First-principles data

## O diffusion along the Σ7 (321)[-111] symmetric tilt grain boundary in fcc Ir
DFT-r2SCAN results
remark: this method missed its lab check
energy change on segregation from the lowest-energy site in bulk Ir (negative if energetically favourable): -1.12 eV